First-principles data

| crystal | symmetry | functional | density of states within about 0.4 eV of the Fermi level [states/eV per atom] |
|---|---|---|---|
| tin(II) sulfide (SnS) | Amm2, no. 38 | HSE06 | 0.034 |
| Au | Fm-3m | mBEEF | 0.268 |